Calculated properties

Within r2SCAN, neutral Va_Mo (site 6 of 6) in orthorhombic HfVMo14 (Cmmm) (32 atoms per supercell, pure elements as reference) is found to have a ΔEf of 3.26 eV. Within PBEsol, a neutral Al-on-Ga antisite (site 2 of 3) in InGa3Al3Sb7 (Imm2) (28-atom cell, from the pure elements) is found to have a ΔEf of 0.00 eV. Neutral Cd_Sr in tetragonal Rb2SrCdAs2 (P-4m2) (24 atoms per supercell, pure elements as reference) was studied in HSE06 (remark: doubtful: it includes the strain energy of another functional's geometry), where its ΔEf equals 1.47 eV. Neutral Hg_Pb (site 2 of 2) in triclinic Pb2Sn3HgS6 (P1) (36 atoms per supercell, pure elements as reference) was studied in vdW-DF-cx (remark: doubtful: it includes the strain energy of another functional's geometry), where its ΔEf equals 0.90 eV. Neutral Ti_Hf (site 2 of 3) in trigonal Hf5TiC2N4 (P-3m1) (36 atoms per supercell, pure elements as reference) was studied in r²SCAN+SOC, where its ΔEf equals 0.06 eV. Neutral Fe_P in hexagonal W2Fe3P (P63/mmc) (36 atoms per supercell, pure elements as reference) was studied in optPBE-vdW (remark: doubtful: it includes the strain energy of another functional's geometry), where its ΔEf equals 0.87 eV. Neutral N_i in hexagonal Ba3In3Ga2 (P63/mmc) (32 atoms per supercell, pure elements as reference) was studied in optPBE-vdW (remark: doubtful: it includes the strain energy of another functional's geometry), where its ΔEf equals -0.31 eV. Within PET-OMat-S (machine-learned potential), neutral Vac_Ga (site 4 of 4) in triclinic Ga4Al3AsSb6 (P1) (42 atoms per supercell, pure elements as reference) is found to have a ΔEf of 1.95 eV. Within r²SCAN+SOC, neutral Vac_Hf in rhombohedral Al4HfZr2C6 (R3m) (52 atoms per supercell, pure elements as reference) (remark: doubtful: it includes the strain energy of another functional's geometry) is found to have a ΔEf of 9.16 eV. Neutral Vac_Al in tetragonal MgY2Al (P4/mmm) (32 atoms per supercell, pure elements as reference) was studied in PBEsol, where its ΔEf equals 2.27 eV. Within SevenNet-l3i5 (machine-learned potential), a neutral V vacancy in Nb6VPt (I4/mmm) (32-atom cell, from the pure elements) is found to have a ΔEf of 1.40 eV. Neutral Ga_Pt in trigonal Mg3Pt2PdGa3 (P31m) (27 atoms per supercell, pure elements as reference) was studied in HSE06 (remark: doubtful: it includes the strain energy of another functional's geometry), where its ΔEf equals 1.86 eV.